formula & method & remark & result \\
\hline
one zirconium atom on an unsupported 1H-NbS$_{2}$ monolayer with a pair of sulfur vacancies stacked directly above one another in the two faces & RPBE on rev-vdW-DF2 geometries & the same calculation in r2SCAN+rVV10 missed its lab check & penetration transition-state energy vs. free atom -4.70 eV; saddle-point energy for permeation through the sheet, relative to an adatom on the pristine sheet 2.41 eV \\
single Cu adatom on suspended single-layer 1H-MoS$_{2}$ containing one S vacancy in its upper face, at 4% biaxial tension & RPBE on r²SCAN+rVV10 geometries & the same calculation in r2SCAN+rVV10 missed its lab check; the top is a crossing of two electronic states & penetration transition-state energy vs. free atom 0.48 eV; saddle-point energy for permeation through the sheet, relative to an adatom on the pristine sheet 1.58 eV \\
one antimony atom on an unsupported 1H-WS$_{2}$ monolayer with a pair of sulfur vacancies stacked directly above one another in the two faces & HSE06+rVV10 on r²SCAN+rVV10 geometries & the same calculation in r2SCAN+rVV10 missed its lab check & penetration transition-state energy vs. free atom 0.93 eV; saddle-point energy for permeation through the sheet, relative to an adatom on the pristine sheet 1.21 eV \\
single Li atom on freestanding pristine monolayer HfS$_{2}$ in the 1T phase & r²SCAN+rVV10 & this method missed its lab check; may not be converged & penetration transition-state energy vs. free atom 1.16 eV; transition-state energy for passing through the sheet, relative to bulk Li 2.78 eV \\
single Re atom on freestanding pristine monolayer MoS$_{2}$ in the 1H phase & r²SCAN+rVV10 & this method missed its lab check; the top is a crossing of two electronic states; a second code binds it more weakly & penetration transition-state energy vs. free atom -0.19 eV \\
single Hf atom on unsupported 1H-phase MoS$_{2}$ monolayer with one substitutional O at an upper-face S site & r²SCAN+rVV10 & this method missed its lab check & penetration transition-state energy vs. free atom -1.72 eV; transition-state energy for passing through the sheet, relative to bulk Hf 4.97 eV; saddle-point energy for permeation through the sheet, relative to an adatom on the pristine sheet 1.08 eV \\
one Zr atom on free-standing monolayer h-BN with a divacancy & RPBE on r²SCAN+rVV10 geometries & the same calculation in r2SCAN+rVV10 missed its lab check; an electronic state is unsure & penetration transition-state energy vs. free atom -6.99 eV; saddle-point energy for permeation through the sheet, relative to an adatom on the pristine sheet -6.52 eV \\
one Fe atom on free-standing monolayer 1T-PtS2 with two S vacancies, one in each face and as close as they can be & r²SCAN+rVV10 & this method missed its lab check; the empty opening is metastable & penetration transition-state energy vs. free atom -3.70 eV; transition-state energy for passing through the sheet, relative to bulk Fe 1.18 eV; saddle-point energy for permeation through the sheet, relative to an adatom on the pristine sheet -1.31 eV \\
single W atom on suspended graphene with one C vacancy and N substituted at all 3 rim sites & r²SCAN+rVV10 & this method missed its lab check & penetration transition-state energy vs. free atom -2.75 eV; transition-state energy for passing through the sheet, relative to bulk W 5.61 eV; saddle-point energy for permeation through the sheet, relative to an adatom on the pristine sheet -2.16 eV \\
one Al atom on free-standing monolayer 1H-MoTe2 with two Te vacancies, one in each face and as close as they can be & rev-vdW-DF2 on r²SCAN+rVV10 geometries & the same calculation in r2SCAN+rVV10 missed its lab check; may not be converged & penetration transition-state energy vs. free atom -2.19 eV; saddle-point energy for permeation through the sheet, relative to an adatom on the pristine sheet -0.87 eV \\
one Pb atom on free-standing monolayer 1H-TaS2 with two S vacancies, one in each face and as close as they can be & r²SCAN+rVV10 on rev-vdW-DF2 geometries & this method missed its lab check; noisy, as this method makes the sheet falsely magnetic & penetration transition-state energy vs. free atom -1.15 eV; saddle-point energy for permeation through the sheet, relative to an adatom on the pristine sheet 2.25 eV \\
defect-free freestanding 1H-WS$_{2}$ monolayer with one F atom on it & r²SCAN+rVV10 & r2SCAN+rVV10 missed the one such barrier measured & energy of the membrane-crossing transition state relative to the separated atom and sheet 2.22 eV; energy relative to ½ F2 (at the transition state for passing through) 3.07 eV \\
one Mo atom on free-standing monolayer 1H-MoS2 with Nb in place of one Mo & r²SCAN+rVV10 & this method missed its lab check & penetration transition-state energy vs. free atom 0.26 eV; transition-state energy for passing through the sheet, relative to bulk Mo 6.25 eV; saddle-point energy for permeation through the sheet, relative to an adatom on the pristine sheet 1.44 eV \\
single Li atom on freestanding 1H-phase WS$_{2}$ monolayer with both S atoms removed from each of two neighbouring columns & rev-vdW-DF2 on r²SCAN+rVV10 geometries & the same calculation in r2SCAN+rVV10 missed its lab check; the top is a crossing of two electronic states & penetration transition-state energy vs. free atom 0.67 eV; saddle-point energy for permeation through the sheet, relative to an adatom on the pristine sheet 1.96 eV \\
one Ru atom on free-standing graphene with a six-atom hole (one ring) whose 6 rim atoms each carry one H & RPBE on r²SCAN+rVV10 geometries & the same calculation in r2SCAN+rVV10 missed its lab check; a lower path may be missing; an electronic state is unsure & penetration transition-state energy vs. free atom -0.34 eV; saddle-point energy for permeation through the sheet, relative to an adatom on the pristine sheet 0.58 eV \\
one Mn atom on free-standing monolayer 1T-PtS2 with one S vacancy in the upper face & rev-vdW-DF2 on r²SCAN+rVV10 geometries & the same calculation in r2SCAN+rVV10 missed its lab check & penetration transition-state energy vs. free atom -1.93 eV; saddle-point energy for permeation through the sheet, relative to an adatom on the pristine sheet 0.78 eV \\
one Fe atom on a suspended graphene membrane with two adjacent carbon atoms missing & RPBE on r²SCAN+rVV10 geometries & the same calculation in r2SCAN+rVV10 missed its lab check; may not be converged & penetration transition-state energy vs. free atom -4.43 eV; saddle-point energy for permeation through the sheet, relative to an adatom on the pristine sheet -4.45 eV \\
one Sr atom on free-standing pristine monolayer InSe & HSE06+rVV10 on r²SCAN+rVV10 geometries & the same calculation in r2SCAN+rVV10 missed its lab check; may not be converged & penetration transition-state energy vs. free atom -0.51 eV \\
one Rh atom on a free-standing octahedral (1T) PtSe$_{2}$ monolayer missing one Se atom from the upper face and a nearest Se atom from the lower face & HSE06+rVV10 on r²SCAN+rVV10 geometries & the same calculation in r2SCAN+rVV10 missed its lab check & penetration transition-state energy vs. free atom -3.13 eV; saddle-point energy for permeation through the sheet, relative to an adatom on the pristine sheet -0.65 eV \\
one Ta atom on a free-standing octahedral (1T) PtSe$_{2}$ monolayer missing one Se atom from the upper face and a nearest Se atom from the lower face & rev-vdW-DF2 on r²SCAN+rVV10 geometries & the same calculation in r2SCAN+rVV10 missed its lab check; may not be converged & penetration transition-state energy vs. free atom -7.34 eV \\
lone Cr atom on free-standing graphene with a divacancy edge-decorated by one H per rim atom (4 rim atoms) & HSE06+rVV10 on r²SCAN+rVV10 geometries & the same calculation in r2SCAN+rVV10 missed its lab check & penetration transition-state energy vs. free atom 0.16 eV; saddle-point energy for permeation through the sheet, relative to an adatom on the pristine sheet 0.41 eV \\
single Mo atom on unsupported 1H-phase WS$_{2}$ monolayer with a W vacancy and three of the S atoms bonded to it also missing, cut from the upper face & rev-vdW-DF2 on r²SCAN+rVV10 geometries & the same calculation in r2SCAN+rVV10 missed its lab check; the top is a crossing of two electronic states & penetration transition-state energy vs. free atom -7.18 eV; saddle-point energy for permeation through the sheet, relative to an adatom on the pristine sheet -6.20 eV \\
one rhodium atom on an unsupported hexagonal BN monolayer with a 21.8° tilt boundary of five- and seven-membered rings, with N-N bonds & HSE06+rVV10 on r²SCAN+rVV10 geometries & the same calculation in r2SCAN+rVV10 missed its lab check; the highest hop lies on one face, not in the crossing & penetration transition-state energy vs. free atom 0.55 eV; saddle-point energy for permeation through the sheet, relative to an adatom on the pristine sheet 1.50 eV \\
single Pt atom on freestanding pristine monolayer ZrS$_{2}$ in the 1T phase & RPBE on r²SCAN+rVV10 geometries & the same calculation in r2SCAN+rVV10 missed its lab check; may not be converged & penetration transition-state energy vs. free atom -1.83 eV \\
Pt adatom on porous free-standing graphene lacking one six-atom ring, the 6 dangling-bond edge atoms each capped by one F & HSE06+rVV10 on r²SCAN+rVV10 geometries & the same calculation in r2SCAN+rVV10 missed its lab check & penetration transition-state energy vs. free atom 0.28 eV; saddle-point energy for permeation through the sheet, relative to an adatom on the pristine sheet 1.88 eV \\
single Na atom on freestanding 1T-HfS$_{2}$ monolayer with one S vacancy in the top S layer & r²SCAN+rVV10 & this method missed its lab check & penetration transition-state energy vs. free atom 1.36 eV; transition-state energy for passing through the sheet, relative to bulk Na 2.50 eV; saddle-point energy for permeation through the sheet, relative to an adatom on the pristine sheet 3.76 eV \\
single Cs atom on freestanding pristine monolayer HfS$_{2}$ in the 1T phase & r²SCAN+rVV10 & this method missed its lab check; may not be converged & penetration transition-state energy vs. free atom 5.71 eV; transition-state energy for passing through the sheet, relative to bulk Cs 6.49 eV \\
one Pb atom on a free-standing octahedral (1T) ZrS$_{2}$ monolayer missing one S atom from the upper face and a nearest S atom from the lower face & RPBE on r²SCAN+rVV10 geometries & the same calculation in r2SCAN+rVV10 missed its lab check; may not be converged; the empty opening is metastable & penetration transition-state energy vs. free atom -0.62 eV; saddle-point energy for permeation through the sheet, relative to an adatom on the pristine sheet 1.38 eV \\
one Ti atom on free-standing monolayer 1H-WSe2 with a vacancy of one W and all its six Se neighbours & r²SCAN+rVV10 & this method missed its lab check; may not be converged; includes a lasting relaxation of the sheet; the empty opening is metastable & penetration transition-state energy vs. free atom -6.58 eV; transition-state energy for passing through the sheet, relative to bulk Ti -1.70 eV; saddle-point energy for permeation through the sheet, relative to an adatom on the pristine sheet -5.03 eV \\
one Sr atom on a substrate-free 1H-MoS$_{2}$ single layer with an isolated S vacancy in the upper atomic plane of S & rev-vdW-DF2 on r²SCAN+rVV10 geometries & the same calculation in r2SCAN+rVV10 missed its lab check; an electronic state is unsure & penetration transition-state energy vs. free atom 5.06 eV; saddle-point energy for permeation through the sheet, relative to an adatom on the pristine sheet 6.25 eV \\
one Cr atom on free-standing monolayer 1H-MoS2 with O in place of one S of the upper face & rev-vdW-DF2 on r²SCAN+rVV10 geometries & the same calculation in r2SCAN+rVV10 missed its lab check; the path crosses beside the opening & penetration transition-state energy vs. free atom 0.84 eV; saddle-point energy for permeation through the sheet, relative to an adatom on the pristine sheet 2.22 eV \\
one Sn atom on free-standing pristine monolayer 1T-SnS2 & r²SCAN+rVV10 & this method missed its lab check; may not be converged; the highest hop lies on one face, not in the crossing & penetration transition-state energy vs. free atom -0.46 eV; transition-state energy for passing through the sheet, relative to bulk Sn 2.93 eV \\